When defect chalcopyrite CdGa2Se4 in I-4 (-0.5% biaxial strain in the (001) plane) is calculated with revTPSS, the direction-averaged hole mass mh (harmonic mean) is 0.322 m_0. We ran GGA-PBE on AgSc2NaO4 in C2/m, #12 and found that its direction-averaged hole mass mh (harmonic mean) is 1.768 m_0. When InScN2 in P4/mmm, #123 (uniaxially strained by -1.5% along [001]) is calculated with optB88-vdW (remark: doubtful: the gap is so narrow that the bands may be inverted), the direction-averaged hole mass mh (harmonic mean) is 0.593 m_0. When h-BN in P63/mmc is calculated with r²SCAN (remark: doubtful), the direction-averaged hole mass mh (harmonic mean) is 1.025 m_0. We ran LDA (VWN) on 2H-MoTe2 in P63/mmc (at 1.5 GPa) and found that its direction-averaged hole mass mh (harmonic mean) is 1.444 m_0. We ran r²SCAN on TaP2VO10 in Amm2 and found that its direction-averaged hole mass mh (harmonic mean) is 1.253 m_0. We ran PBE+D3(BJ) on AuInCl4 in C2/m (remark: doubtful) and found that its direction-averaged hole mass mh (harmonic mean) is 3.522 m_0. We ran GGA-PBE on Sc3In2N5 in I4/mmm (remark: doubtful: the gap is so narrow that the bands may be inverted) and found that its direction-averaged hole mass mh (harmonic mean) is 0.476 m_0.